Calculated properties

crystal, symmetry, system, functional, result
La2Cu2Ti3O10, Cmce, -, HSE06, computed E_gap 1.80 eV
Sr2LuNbO6, P21/c, (11-2) surface, r2SCAN, specific surface energy 1.27 J m⁻²
GaAl2N3, Cmc21, -, r2SCAN, formation energy per atom -1.30 eV atom⁻¹
LiZr2N3, P3112, -, DD-r2SCANH with spin-orbit coupling, computed E_gap 1.64 eV
Co8Al7, P-3m1, -, r2SCAN, formation energy per atom -0.49 eV atom⁻¹
HfZr2Au2N2, R-3m, "(0001) slab, slab: large", "learned potential, on a structure that it relaxed and DFT didn't", "OH adsorption energy E_ads by machine-learned force field (MLFF-optimised geometry, not re-optimised with DFT) 0.50 eV"
BaAc7Sb5Te2Se, Pmmm, -, r2SCAN+rVV10, total magnetic moment per atom 0.00 μ_B/atom
Pd2PtSi, Pnma, -, r2SCAN, total magnetic moment per atom 0.00 μ_B/atom
Ag3Ta4O12, Im-3, (100) surface, r2SCAN, specific surface energy 0.90 J m⁻²
CoCrO3, R-3, -, HSE06, "computed smallest direct band-gap energy Eg,dir 3.89 eV; calculated density 5.88 g/cc; energy relative to the most stable decomposition products 76 meV atom⁻¹"
Cu2S, P43212, hydrogen at an interstitial site (H_i), the study of a defect in HSE06 (with r2SCAN's lattice and size correction), "HSE06 donor charge transition level below the conduction band minimum 1.40 eV; HSE06 defect acceptor level above the VBM 1.06 eV; deepest defect energy level above the VBM or below the CBM, whichever is closer (DFT-HSE06) 0.65 eV; E_f(H_i⁺, EF = E_VBM) from HSE06 referenced to H2(g) 1.83 eV"
MnTi4O10, I41/a, -, r2SCAN, formation energy per atom -3.04 eV atom⁻¹